compound	system	theory	mean bond length ⟨d(Mo–N)⟩ [angstrom]	shortest C···H contact between neighbouring molecules [angstrom]	closest intermolecular H···H contact [angstrom]	closest intermolecular C···C contact [angstrom]
solid Mo(C11H19N2)3(NMe2) (C11H19N2 has SMILES CC(C)(C)c1cc(C(C)(C)C)[n-]n1)	molecular crystal, space group P-1, 2 formula units per primitive cell, an ordered model of a disordered crystal	rev-vdW-DF2	2.160	2.65	2.15	3.31